Computed values

Within r²SCAN+SOC, a 2D sheet of WO₂ (tungsten oxide) is found to have an ionization potential of 6.57 eV.
A 2D sheet of Cd1 H4 Mg1 O4 (both in-plane lattice constants changed by +2%) was studied in r2SCAN meta-GGA, where its ionization potential equals 4.55 eV.
A 2D sheet of Bi1 Ge1 Sb1 Se4 was studied in DFT (PBE), where its ionization potential equals 5.56 eV.
Within DFT-LDA, a sheet of MoTe2 (+1% biaxial strain in its plane) is found to have an ionization potential of 5.19 eV.